## YScAl2N4 (R3m, rhombohedral)
PBEsol results
mean atomic volume: 10.5 Å³ per atom

## MgIn2 (P-62m, hexagonal), (10-10)-oriented surface, 4.8 Å slab
SG4 results
remark: doubtful
D(E) averaged from about 0.2 eV below to about 0.2 eV above EF: 0.560 states/eV per atom

## Pt8Te (I4/mmm, tetragonal), (001)-oriented surface, 5.9 Å slab
r2SCAN+SOC results
D(E) averaged from about 0.2 eV below to about 0.2 eV above EF: 1.149 states/eV per atom

## Be6Cd2Zn4Te11Br (Cm, monoclinic), dopant pair: middle
r2SCAN+D4 results
remark: doubtful: it includes the strain energy of another functional's geometry
E(pair) − E(isolated defects): -1.262 eV

## silver gallate (AgGaO2) (Pna21, orthorhombic), Al_Ga center, 1-in-8 replacement
HSE06 results
remark: doubtful: it includes the strain energy of another functional's geometry
substitution energy: -2.98 eV

## MnFe2Al3, (101) thin film, roughly 8 Å in thickness, a {310} face of the cubic parent, outermost aluminum substituted with cadmium
r2SCAN results
remark: doubtful: the cell isn't fully relaxed
E_vac − EF: 4.20 eV

## β-BiFeO3 (Pnma), (001) surface, 10.7 Å film
HSE06 results
remark: not the ground state
magnetic moment: 1.00 μB per atom

## CaGa4O7 (C2/c), Be substituting for Ga (site 2 of 2), 1 in 8
WC results
remark: doubtful: it includes the strain energy of another functional's geometry
substitution energy: 0.81 eV

## RuPdAs (F-43m, cubic)
PBEsol results
formation energy from the elements: -0.20 eV/atom

## Ca3Ni4In4 (I-43m)
PET-OMat-S (machine-learned potential) results
remark: without LO-TO splitting
highest phonon wavenumber at q = 0 (without LO–TO splitting): 283 cm⁻¹

## Y6Al2N (Fm-3m, cubic)
TM results
remark: doubtful: it includes the strain energy of another functional's geometry
formation energy from the elements: -0.60 eV/atom

## M-carbon (C), Li_i[0] center, 32-site supercell
PBEsol0 results
theoretical energy separation between the highest filled and lowest empty states: 1.893 eV
cell spin magnetic moment: 1 μB
maximum local spin moment: 0.255 μB

## Zr3NO (R-3, rhombohedral), Zr_i[0] center, 30-site supercell
vdW-DF3-opt1 results
D(E) averaged from about 0.4 eV below to about 0.4 eV above EF: 0.452 states/eV per atom

## ordered Ga0.5Al0.5Se, two-dimensional crystal
WC results
remark: doubtful
E_vac − E_VBM: 5.49 eV

## Sn2Si6C7Ge (Cm, monoclinic), V_Si[0] center (site 3 of 6), 32-site supercell
r2SCAN results
remark: doubtful: the cell, or its vacuum, may be too small for this result
D(E) averaged from about 0.4 eV below to about 0.4 eV above EF: 0.199 states/eV per atom

## RbH2OF (Pnma, orthorhombic), Se_F center, 1-in-8 replacement
DD-RSH-CAM results
remark: doubtful
theoretical widest gap in the density of states around EF: 4.982 eV

## HfSeTe (P3m1, trigonal), Br_Se center (site 1 of 4), 1-in-16 replacement
LDA results
remark: doubtful: it includes the strain energy of another functional's geometry
substitution energy: -0.32 eV

## Hf3WC4 (C2/m, monoclinic), (010)-oriented surface, 6.4 Å slab
r2SCAN+SOC results
remark: doubtful: it includes the strain energy of another functional's geometry
surface energy per unit area: 3.30 J/m²

## V8W5 (R-3m, rhombohedral)
r2SCAN+SOC results
D(E) averaged from about 0.4 eV below to about 0.4 eV above EF: 0.829 states/eV per atom

## U2Cu4As5 (I4/mmm, tetragonal), (101)-oriented surface, 11.7 Å slab
PBEsol results
D(E) averaged from about 0.2 eV below to about 0.2 eV above EF: 1.119 states/eV per atom
DOS spin polarization near EF: 82.36 %
maximum local spin moment: 1.969 μB

## Zr2VNi3 (R-3m, rhombohedral)
PBEsol results
D(E) averaged from about 0.4 eV below to about 0.4 eV above EF: 1.225 states/eV per atom

## Cu2HgSnTe4 (I-42m, tetragonal)
HSE12 results
remark: doubtful
theoretical widest gap in the density of states around EF: 0.642 eV
theoretical energy separation between the highest filled and lowest empty states: 0.642 eV

## SiSbSe3 (R-3), sheet, 1 layer
r2SCAN+D3(BJ)-ATM+SOC results
E_vac − E_CBM: 4.21 eV

## Mg2CrCo3S8 (R-3m, rhombohedral), Cr_Co[0] center, relative to the pure elements, supercell of 28 atoms
r2SCAN+rVV10 results
remark: not the ground state
E_f: -1.47 eV